First-principles data

Q: What does r²SCAN give for Ba3Pd4Au4 (I-42m)?
A: The average DOS within approximately ±0.4 eV of the Fermi level is 0.224 states/eV per atom.